compound & system & theory & remark & result \\
\hline
amorphous InGaZnO_x (In/Ga/Zn molar ratio 3/2/1) & O atom (bonded to 3 In; to 2 In and 1 Ga without the defect; 3.46 Å from the defect) at an O vacancy (charge +2; the missing O was bonded to 1 In and 2 Ga; nearest metals Ga at 1.9 Å, Ga at 2.1 Å, In at 2.1 Å, In at 3.3 Å and Ga at 3.5 Å) & HSE06 on r2SCAN geometries & such values missed their lab check; a learned potential made the glass; includes a lasting rearrangement of the glass & quadrupole coupling C_Q of ¹⁷O 6.08 MHz \\
amorphous InGaZnO_x (In/Ga/Zn molar ratio 1/3/6) & O atom (bonded to 1 Ga and 3 Zn; 3.11 Å from the defect) at interstitial H (charge -1; as H on metal; nearest metals Zn at 1.7 Å, Zn at 1.9 Å, Zn at 2.0 Å, Zn at 3.1 Å and Zn at 3.4 Å) & HSE06 on r2SCAN geometries & such values missed their lab check; a learned potential made the glass; usually not the lowest form at this charge; includes a lasting rearrangement of the glass & quadrupole coupling C_Q of ¹⁷O -4.28 MHz \\
amorphous InGaZnO_x (In/Ga/Zn molar ratio 1/2/1) & O atom (bonded to 3 Ga at 1.89 to 1.93 Å), pristine, quenched model 5 & LAK on r2SCAN geometries & such values missed their lab check; a learned potential made the glass & quadrupole coupling C_Q of ¹⁷O 4.36 MHz \\
amorphous InGaZnO_x (In/Ga/Zn molar ratio 1/1/2) & O atom (bonded to 3 In and 1 Zn; 2.77 Å from the defect) at an O vacancy (charge +2; the missing O was bonded to 2 In and 2 Zn; nearest metals Zn at 2.3 Å, In at 2.3 Å, In at 2.4 Å, Zn at 2.9 Å and Zn at 3.2 Å) & r2SCAN & such values missed their lab check; a learned potential made the glass; includes a lasting rearrangement of the glass & quadrupole coupling C_Q of ¹⁷O 1.11 MHz; field-gradient asymmetry η 0.20 \\
amorphous Ga-Zn oxide (Ga:Zn = 5:1) & O atom (bonded to 2 Ga and 1 Zn; 3.07 Å from the defect) at interstitial H (charge -1; as a hydroxyl; nearest metals Ga at 2.4 Å, Ga at 2.5 Å, Ga at 2.5 Å, Ga at 2.6 Å and Zn at 2.6 Å) & HSE06 on r2SCAN geometries & such values missed their lab check; a learned potential made the glass; metals trap two of the electrons; includes a lasting rearrangement of the glass & quadrupole coupling C_Q of ¹⁷O 5.13 MHz \\
amorphous InGaZnO_x (In/Ga/Zn molar ratio 2/1/3) & O atom (bonded to 1 In, 1 Ga and 1 Zn; to 2 In, 1 Ga and 1 Zn without the defect; 2.39 Å from the defect) at an O vacancy (charge +2; the missing O was bonded to 2 In and 1 Zn; nearest metals Zn at 2.3 Å, In at 2.3 Å, In at 2.8 Å, In at 3.1 Å and In at 3.2 Å) & r2SCAN & such values missed their lab check; a learned potential made the glass & quadrupole coupling C_Q of ¹⁷O 4.74 MHz; field-gradient asymmetry η 0.74 \\
amorphous In-Ga-Zn oxide (In:Ga:Zn = 3:1:1) & O atom (bonded to 2 In, 1 Ga and 1 Zn; 3.91 Å from the defect) at interstitial H (charge -1; as H on metal; nearest metals In at 1.8 Å, In at 2.3 Å, In at 2.7 Å, In at 3.0 Å and Ga at 3.2 Å) & LAK on r2SCAN geometries & such values missed their lab check; a learned potential made the glass; usually not the lowest form at this charge & quadrupole coupling C_Q of ¹⁷O 2.86 MHz \\
amorphous GaZnO_x (Ga/Zn = 1/1) & O atom (bonded to 3 Ga at 1.86 to 1.94 Å), pristine, quenched model 4 & r2SCAN with semicore states & such values missed their lab check; a learned potential made the glass & quadrupole coupling C_Q of ¹⁷O 5.71 MHz \\
amorphous InGaO_x (In/Ga = 1/1) & O atom (bonded to 2 In and 2 Ga at 1.94 to 2.21 Å) (the lower in coupling of 2 such), pristine, quenched model 8 & LAK on r2SCAN geometries & such values missed their lab check; a learned potential made the glass & quadrupole coupling C_Q of ¹⁷O 2.58 MHz \\
amorphous InGaZnO_x (In/Ga/Zn molar ratio 2/3/1) & O atom (bonded to 2 In and 2 Ga; 3.49 Å from the defect) at an O vacancy holding one H (charge +1; as H on metal; the missing O was bonded to 1 In, 1 Ga and 2 Zn; nearest metals Zn at 1.9 Å, Zn at 2.0 Å, Ga at 2.1 Å, In at 2.4 Å and In at 3.3 Å) & HSE06 on r2SCAN geometries & such values missed their lab check; a learned potential made the glass & quadrupole coupling C_Q of ¹⁷O 3.01 MHz \\
amorphous Ga-Zn oxide (Ga:Zn = 1:5) & O atom (bonded to 1 Ga and 2 Zn; 3.58 Å from the defect) at an O vacancy holding one H (charge +1; as H on metal; the missing O was bonded to 1 Ga and 2 Zn; nearest metals Zn at 1.7 Å, Zn at 1.8 Å, Ga at 2.9 Å, Zn at 3.0 Å and Zn at 3.5 Å) & r2SCAN & such values missed their lab check; a learned potential made the glass & quadrupole coupling C_Q of ¹⁷O 4.76 MHz; field-gradient asymmetry η 0.35 \\
amorphous InGaO_x (In/Ga = 2/1) & O atom (bonded to 2 In and 1 Ga; 3.44 Å from the defect) at interstitial H (charge -1; as H on metal; nearest metals In at 1.9 Å, In at 1.9 Å, Ga at 2.3 Å, In at 3.2 Å and Ga at 3.3 Å) & r2SCAN & such values missed their lab check; a learned potential made the glass; usually not the lowest form at this charge & quadrupole coupling C_Q of ¹⁷O 4.69 MHz; field-gradient asymmetry η 0.51 \\
amorphous InGaO_x (In/Ga = 1/2) & O atom (bonded to 3 Ga; 3.25 Å from the defect) at an O vacancy (charge +2; the missing O was bonded to 3 Ga; nearest metals Ga at 2.2 Å, Ga at 2.6 Å, Ga at 2.6 Å, Ga at 3.1 Å and Ga at 3.2 Å) & HSE06 on r2SCAN geometries & such values missed their lab check; a learned potential made the glass; includes a lasting rearrangement of the glass & quadrupole coupling C_Q of ¹⁷O 5.32 MHz \\
amorphous InGaZnO_x (In/Ga/Zn molar ratio 4/1/1) & O atom (bonded to 1 In, 1 Ga and 1 Zn; to 2 In, 1 Ga and 1 Zn without the defect; 2.61 Å from the defect) at an O vacancy (charge +2; the missing O was bonded to 4 In; nearest metals In at 2.2 Å, In at 2.4 Å, In at 2.5 Å, In at 2.7 Å and In at 3.6 Å) & r2SCAN & such values missed their lab check; a learned potential made the glass & quadrupole coupling C_Q of ¹⁷O 2.91 MHz; field-gradient asymmetry η 0.83 \\
amorphous InZnO_x (In/Zn = 1/1) & O atom (bonded to 3 In and 1 Zn; 2.79 Å from the defect) at an O vacancy holding one H (charge +1; as H on metal; the missing O was bonded to 3 In; nearest metals In at 1.9 Å, In at 2.3 Å, In at 2.6 Å, Zn at 3.3 Å and Zn at 3.3 Å) & r2SCAN & such values missed their lab check; a learned potential made the glass; includes a lasting rearrangement of the glass & quadrupole coupling C_Q of ¹⁷O -1.92 MHz; field-gradient asymmetry η 0.79 \\
amorphous InGaZnO_x (In/Ga/Zn molar ratio 2/1/2) & O atom (bonded to 2 In and 1 Zn; to 2 In, 1 Ga and 1 Zn without the defect; 3.31 Å from the defect) at an O vacancy (charge 0; the missing O was bonded to 2 In, 1 Ga and 1 Zn; nearest metals Zn at 1.5 Å, Ga at 1.6 Å, In at 2.7 Å, In at 2.7 Å and Zn at 3.2 Å) & r2SCAN & such values missed their lab check; a learned potential made the glass & quadrupole coupling C_Q of ¹⁷O -3.55 MHz; field-gradient asymmetry η 0.67 \\